When InGaZnO4(11-20) [R3m] covered by LaCu2(10-10) [P6/mmm] is calculated with r²SCAN+rVV10, the shortest nearest-neighbour distance across the interface is 2.18 angstrom and the interface dipole barrier is -1.45 eV.
We ran r²SCAN+rVV10 on P63/mmc NiAs(10-10) on Pnma CaMnO3(100) and found that its shortest nearest-neighbour distance across the interface is 1.82 angstrom and its interface dipole barrier is -0.35 eV.
When Sr2NI(0001) [R-3m] covered by Ru5Si3(010) [Pbam] is calculated with r²SCAN+rVV10, the shortest nearest-neighbour distance across the interface is 2.65 angstrom and the interface dipole barrier is 0.48 eV.
When Bi4Ge3O12(100) [I-43d] covered by Bi2Ir2O7(100) [Fd-3m] is calculated with r²SCAN+rVV10, the shortest nearest-neighbour distance across the interface is 1.73 angstrom and the interface dipole barrier is -0.09 eV.
When R-3m PtTe(0001) on P63/mmc WS2(0001) is calculated with r²SCAN+rVV10, the shortest nearest-neighbour distance across the interface is 3.41 angstrom and the interface dipole barrier is -0.03 eV.
When MgMoO4(110) [C2/m] covered by AuSn(10-10) [P63/mmc] is calculated with r²SCAN+rVV10, the shortest nearest-neighbour distance across the interface is 2.36 angstrom and the interface dipole barrier is 0.54 eV.
We ran r²SCAN+rVV10 on AlInP2(001) [P-4m2] [zincblende (100)] covered by Co(100) [Fm-3m] and found that its shortest nearest-neighbour distance across the interface is 2.18 angstrom and its interface dipole barrier is 0.48 eV.
When AgAlTe2(110) [I-42d] covered by LiPb(11-20) [R-3m] is calculated with r²SCAN+rVV10, the shortest nearest-neighbour distance across the interface is 2.73 angstrom and the interface dipole barrier is -0.72 eV.